First-principles data

Formula; Symmetry; System; Functional; Remark; Result
Mo4S5Se2Te; -; point defect Sb_Se (site 2 of 2) in a sheet, 1 in 8; hybrid DFT (HSE06); -; "lattice constant a 3.220 Å; lattice constant b 11.15 Å; height between the outermost atoms 3.693 Å; mean distance from the doped site to its 3 nearest neighbours 2.772 Å; change in area per atom -0.054 %"
VCrFe2; F-43m; Ru substituting for Fe (next to 4 Cr and 4 Fe), 12.5% Ru; DFT-PBEsol; -; "density of states within about 0.4 eV of the Fermi level 1.035 states/eV per atom; spin polarisation near the Fermi level 18.31 %; net spin moment of the cell 11.49 μB; largest spin moment on one atom 1.992 μB"
TiSiGe; Pm; -; PET-OMat-S (machine-learned potential); -; elastic Debye temperature 485.3 K
lead iron tantalate (Pb2FeTaO6); Amm2; point defect V_O^{0} (next to 2 Ta), 30-atom cell, from the pure elements; DFT (r2SCAN); not the ground state; formation energy 4.97 eV